[DFT (r2SCAN)] HfTiAs (I4/mmm, #139): C11 = 223 GPa, C12 = 131 GPa, C13 = 94.9 GPa, C33 = 278 GPa, C44 = 69.2 GPa, C66 = 138 GPa